formula	space group	method	result
C₂₆H₁₈N₈O₆	P1̄	r2SCAN + spin-orbit coupling	r2SCAN gap with the coupling 0.94 eV
Ba₈As₃PBr₄	R3̄m	r2SCAN+rVV10	calculated band gap 1.3 eV